Computed values

crystal	space group	system	measured	theory	remark	result
Ni3Pb	#139	-	-	PET-OMat-S (machine-learned potential)	-	highest zone-centre vibration of the computed cell 231.5 cm⁻¹
cadmium sulfide	#136	-2.4% uniaxial strain parallel to [110]	unstrained CdS (greenockite, P63mc): band gap = 2.4 eV	HSE06	-	computed band gap 1.96 eV
Hf2InN	#194	-	-	MS1	-	formation energy -1.06 eV per atom
ordered CuGaS0.5Te1.5	#5	-	-	r²SCAN+SOC	-	volume 24.9 Å³ per atom
AsCsP2Zn4	#123	-	-	HSE06	-	electron effective mass 0.22 electron masses
AsPSc2Se6Te2	#1	-	-	PET-OMat-S (machine-learned potential)	-	shear modulus (Hill average) 13.07 GPa; Young's modulus (Hill average) 32.60 GPa; Poisson's ratio (Hill average) 0.247; longitudinal speed of sound in a polycrystal 3.009 km/s; transverse speed of sound in a polycrystal 1.744 km/s; elastic Debye temperature 185.9 K
Ru3CuAl4	P4/mmm	-	-	HSE06	-	computed band gap 0.00 eV
B3GaN4	#6	-	-	HSE06	-	computed smallest direct gap 4.061 eV
PbGe3Te8	P422	-	-	r²SCAN	-	formation energy 0.07 eV per atom
Sn2YZn	#123	in the unit cell of MgYSn2	-	PBEsol	-	density of states within about 0.2 eV of the Fermi level 0.447 states/eV per atom; mean Fermi velocity 7.162 10⁵ m/s; Drude plasma energy (mean over directions) 6.690 eV; Drude plasma energy (in the basal plane) 6.945 eV; Drude plasma energy (along c) 6.149 eV; resistivity times mean free path, ρλ (mean over directions) 10.94 10⁻¹⁶ Ω m²
Hf3CN2	P-62m	-	-	TM	-	computed band gap 0.00 eV
WSnO4	Pnna	+1% biaxial strain in the (001) plane	-	HSE06	-	longest distance from Sn to its first shell of neighbours 2.392 Å; strain normal to the (001) plane -0.725 %
Zn4SSe3	P3m1	at 3 GPa	-	HSE06	-	computed band gap 2.63 eV
Pd5SiSn	#123	-	-	r²SCAN	-	resistivity from phonons at 300 K (in the basal plane) 13.74 μΩ cm; resistivity from phonons at 300 K (along c) 11.20 μΩ cm; electron-phonon coupling constant λ 0.133; electrons' mean free path at 300 K 23.97 nm
As2Ba	#11	-	-	r²SCAN	without LO-TO splitting	highest zone-center phonon 237 cm⁻¹
Al2C4Mo5Ti	#156	in the unit cell of TiNb5Al2C4	-	PBEsol	-	density of states within about 0.4 eV of the Fermi level 0.705 states/eV per atom
KBa2BiO	P4/mmm	-	-	r²SCAN	-	hole mass (harmonic mean over directions) 0.244 m_e
K2Te	Fm-3m	+3% uniaxial strain along [001]	-	PBEsol	-	lowest optical phonon at the zone centre (negative if imaginary) 101.0 cm⁻¹
tetragonal hafnium oxide	-	-	HfO2 (phase not stated): smallest direct gap = 5.9 eV	DD-r²SCANH+SOC	-	computed smallest direct gap 7.221 eV
HfSSe3Sn	#156	-	-	LDA	doubtful: it includes the strain energy of another functional's geometry	formation energy -0.86 eV per atom
rubidium hexafluororuthenate(V)	#166	-	-	RS-DDH	-	computed band gap 6.41 eV
beryllium telluride	#216	uniaxial strain ∥ [001]: +1.5%, transverse dimensions constant	unstrained BeTe (F-43m): smallest direct gap = 4.1 eV (298 K)	HSE06	-	computed smallest direct gap 4.473 eV
ordered W0.5Mo0.5Ge0.75Si1.25	#99	-	-	PBEsol	-	elastic constant C33 466.1 GPa; elastic constant C44 188.9 GPa; Poisson's ratio (Hill average) 0.170; longitudinal speed of sound in a polycrystal 6.991 km/s; transverse speed of sound in a polycrystal 4.408 km/s; elastic Debye temperature 600.8 K
MgCuO2	Cmme	+1.5% uniaxial strain along [010]	-	HSE06	-	lowest optical phonon at the zone centre (negative if imaginary) -239.8 cm⁻¹